Calculated properties

## C$_{4}$H$_{16}$B$_{5}$NO$_{11}$ [P1, #1], +1.5% biaxial strain in the (001) plane, other dimensions held
HSE12 results
computed bandgap energy: 7.7 eV

## BaLuFe2O5 [P4/mmm]
HSE06 results
net magnetic moment μ: 1.0 Bohr magnetons per atom

## AuSbZn [P6$_{3}$mc, #186], +3% biaxial strain in the (0001) plane, other dimensions held
PBEsol results
remark: doubtful
energy relative to the unstrained structure: 7.319 meV per atom

## Al$_{2}$GaP$_{3}$ [Cc, #9], -1% uniaxial strain along [100]
SevenNet-0 (machine-learned potential) results
atomic volume: 21 Å^3/atom

## HfMo$_{3}$N$_{6}$V$_{2}$ [P3m1, #156]
HSE06 results
computed bandgap energy: 0.0 eV

## InNi$_{4}$SbSn$_{2}$ [I4/mmm, #139]
HSE06 results
atomic volume: 18 Å^3/atom

## CuGa$_{3}$Ge$_{2}$Sc$_{3}$ [P$\bar{6}$2m, #189]
PBEsol results
formation energy: -0.7 eV/atom

## AlNbNi$_{4}$ [F$\bar{4}$3m, #216]
MS-PBEl results
electronic density of states near the Fermi level (within about 0.2 eV): 0.929 states/eV per atom